1. TlTaOI4 [C2]: r2SCAN+rVV10 valence band DOS mass 1.8 m_0, N_V (300 K) 6.1e+19 cm⁻³, splitting of the top two valence bands 0.05 eV
2. AlYSe3 [Cmc2_1, No. 36]: r2SCAN+rVV10 valence band DOS mass 1.9 m_0, N_V (300 K) 6.8e+19 cm⁻³, splitting of the top two valence bands 0.00 eV